Simulation summary

When Sb2S2Te (R-3m) is calculated with r2SCAN+D3(BJ), the effective mass of electrons is 0.15 m_e.
When InGaAlP2As (No. 8) is calculated with LDA, the effective mass of electrons is 0.10 m_e.
We ran r²SCAN on Cs2MgBrClI2 (No. 71) and found that its effective mass of electrons is 0.41 m_e.
When Cu2SbAsS8 (No. 5) is calculated with r2SCAN+D3(BJ)-ATM+SOC (remark: doubtful), the effective mass of electrons is 0.90 m_e.
When KLiZnTe2 (No. 156) is calculated with optB86b-vdW, the effective mass of electrons is 0.13 m_e.
When La3O4Br (No. 123) is calculated with PBEsol, the effective mass of electrons is 0.48 m_e.
When La2Al2O2Se3S (No. 26) is calculated with TASK, the effective mass of electrons is 0.91 m_e.
We ran SCAN+rVV10 on ordered Ga0.2Al0.8N (No. 71) and found that its effective mass of electrons is 0.55 m_e.
When K2PtSb2 (No. 63) is calculated with r2SCAN+SOC, the effective mass of electrons is 0.16 m_e.
We ran SCAN on KLi2Sb (No. 160) and found that its effective mass of electrons is 0.23 m_e.
We ran r2SCAN+SOC on ordered SrLaNa0.5Li0.5SSe2 (No. 38) and found that its effective mass of electrons is 0.58 m_e.
We ran r²SCAN on Cd3Zn3S4Se2 (P3m1) and found that its effective mass of electrons is 0.15 m_e.
When MgInAlS4 (I-4) is calculated with HLE17, the effective mass of electrons is 0.41 m_e.
We ran AM05 on CsAu2Cl2I (No. 11) and found that its effective mass of electrons is 0.51 m_e.
We ran PBEsol on Cd3Sc3Sb3SeS2 (Cm) and found that its effective mass of electrons is 0.20 m_e.
When KCaBN2 (No. 119) is calculated with LDA, the effective mass of electrons is 0.51 m_e.